DFT results

According to DFT-LDA, Ni substituting for Ir in B2 IrAl [Pm-3m] (1 in 16) (remark: doubtful: it includes the strain energy of another functional's geometry) has a substitution energy E_sub of 0.68 eV.
At the r2SCAN+rVV10 level, Cr substituting for Mg in zinc-blende MgSe [F-43m] (1 in 27) (remark: doubtful: it includes the strain energy of another functional's geometry) shows a substitution energy E_sub of 2.61 eV.
According to GGA-PBEsol, the Ga_{Al} defect (next to 9 Al and 3 Zn) in Ag₃Zn₂Al₆ [#166] (1 in 24) has a substitution energy E_sub of 0.05 eV.
At the r2SCAN+rVV10 level, C substituting for N (next to 1 Ge and 3 Si) in ZrGe2Si3N8 [Imm2] (1 in 16) (remark: doubtful: it includes the strain energy of another functional's geometry) shows a substitution energy E_sub of 3.50 eV.
According to r²SCAN, the Zn_{Pt} defect (next to 8 Al, 2 Cu and 1 Pt) in Pt₂NiCuAl₆ [#8] (1 in 6) (remark: doubtful) has a substitution energy E_sub of 2.97 eV.
At the PET-OMat-S (machine-learned potential) level, the I_{Se} defect in a sheet of Sn₂S₃Se (1 in 6) shows a substitution energy E_sub of 0.03 eV.
According to BEEF-vdW, the Br_{B} defect (next to 2 C) in rhombohedral B₁₃C₂ (1 in 26) (remark: doubtful: it includes the strain energy of another functional's geometry) has a substitution energy E_sub of 5.49 eV.
At the r²SCAN level, the Bi_{Sb} defect (site 4 of 7) in In₅Al₃PSb₇ [#6] (1 in 14) shows a substitution energy E_sub of 0.48 eV.
At the DFT-LDA level, the Hg_{Al} defect (site 1 of 2) in Ga₃Al₂BAs₆ [#156] (1 in 6) (remark: doubtful: it includes the strain energy of another functional's geometry) shows a substitution energy E_sub of 1.82 eV.
At the GGA-PBEsol level, Mn substituting for Zr (next to 4 Mo and 9 Zr) in Zr5Mo [P4/mmm] (1 in 20) shows a substitution energy E_sub of 0.51 eV.
According to HSE, Sn substituting for In in InGa2N3 [Pmn21] (1 in 4) (remark: doubtful: it includes the strain energy of another functional's geometry) has a substitution energy E_sub of 1.24 eV.
According to DFT-LDA, the Sb_{As} defect in TeAsI [#12] (1 in 12) (remark: doubtful: it includes the strain energy of another functional's geometry) has a substitution energy E_sub of -0.25 eV.